a mean-field microkinetic model on optB88-vdW//rev-vdW-DF2 (worse than guessing on published processes) predicts that thermal ALD, NiCp2/HCOOH, Ni on Ni(111) (doses: 10 Pa for 2 s then 100 Pa for 10 s, with 5 s purges) (remark: this model missed its lab check; the model has no sink for the precursor's carbon, so any that stays limits growth; self-limited growth) has a net GPC (Ni, 400 °C) of 1.8 atoms/nm².